gaseous LuF3, name: lutetium trifluoride | ωB97X-D3(BJ) | distance from the lutetium centre to a ligand fluorine atom: 1.969 angstrom | F–Lu–F valence angle: 120 deg
gaseous LuF, name: lutetium monofluoride | ωB97X-D3(BJ) | internuclear separation R(Lu–F): 1.921 angstrom